1. (100)-oriented MgRh2Zn2 surface (space group P4/mbm), film thickness 10.3 Å: hybrid DFT (HSE06) calculated VBM–CBM gap 0.00 eV
2. 1T-vanadium(IV) sulfide, F on the S site (F_S), doped with 25% fluorine: rVV10 unit-cell parameter a 3.261 Å, c-axis lattice parameter 5.476 Å, ⟨dNN⟩ (dopant site, 3-fold coordination) 2.179 Å, lattice volume change on a per-atom basis -4.904 %
3. CdZn2Se3 (space group P21/m), sheet, 1 layer: HSE06+D3 mean nearest-neighbour (NN) spacing 2.541 Å, out-of-plane distance between the outermost atoms 3.198 Å, unit-cell parameter a 4.191 Å, cell length b 12.68 Å
4. Hf6CuZn5 (space group C2/m), neutral Hf vacancy (V_Hf) (next to 1 Cu and 7 Zn), simulation box of 24 atoms: r2SCAN+SOC electronic DOS in a window of about ±0.4 eV centered on the Fermi energy 0.779 states/eV per atom
5. Mg2InN (space group R-3m), neutral Mg vacancy (V_Mg), 28-site supercell, all Δμ = 0 relative to the elemental phases: SCAN (remark: doubtful: it includes the strain energy of another functional's geometry) ΔEf 3.13 eV
6. Y3Rh2AuIn3 (space group P31m), neutral Rh vacancy (V_Rh), simulation box of 27 atoms: rVV10 electronic DOS in a window of about ±0.4 eV centered on the Fermi energy 0.657 states/eV per atom
7. (010)-oriented Ru3GaAl2 surface (space group Cmmm), film thickness 12.6 Å: DFT-LDA WF 5.04 eV
8. MgY4Ga3 (space group P4/mmm), neutral Y antisite on the Ga site (Y_Ga) (site 1 of 3), simulation box of 32 atoms: hybrid DFT (HSE06) electronic DOS in a window of about ±0.4 eV centered on the Fermi energy 0.629 states/eV per atom
9. Cd2Zn2Se3Te (space group C2), Bi on the Te site (Bi_Te), substitution level 1/4: PET-OMat-S (machine-learned potential) energy of substitution 1.87 eV
10. TiFe4In (space group F-43m), Ta on the Ti site (Ta_Ti), substitution level 1/4: DFT (r2SCAN) (remark: doubtful) unit-cell parameter a 6.913 Å, ⟨dNN⟩ (dopant site, 16-fold coordination) 2.897 Å, lattice volume change on a per-atom basis 0.019 %
11. BaSrZn2 (space group R3m), neutral Zn vacancy (V_Zn) (site 2 of 2), 28-site supercell, all Δμ = 0 relative to the elemental phases: hybrid DFT (HSE06) (remark: doubtful: it includes the strain energy of another functional's geometry) ΔEf 0.76 eV
12. (010)-oriented TaMo surface (space group C2/m), film thickness 9.0 Å: r2SCAN+SOC (remark: doubtful: it includes the strain energy of another functional's geometry) γ_surf 2.89 J/m²
13. Co5Cu2 (space group R-3m): SevenNet-l3i5 (machine-learned potential) (remark: without LO-TO splitting) ω_max(Γ) 334 1/cm
14. Zr4Ti2NbN7 (space group R-3m): MACE-MPA-0 (machine-learned potential) bulk modulus 262 GPa
15. AgCu9 (space group Pmmm), neutral Ag vacancy, 40-atom cell: DFT (r2SCAN) average displacement of first-nearest-neighbor atoms away from the defect site -0.054 Å, maximum host-atom displacement Δr_max 0.182 Å
16. Zr2AuB2 (space group Cmmm), Sc on the Zr site (Sc_Zr), substitution level 1/12: DFT (r2SCAN) unit-cell parameter a 3.139 Å, cell length b 13.35 Å, c-axis lattice parameter 3.402 Å, ⟨dNN⟩ (dopant site, 6-fold coordination) 2.526 Å, lattice volume change on a per-atom basis -0.237 %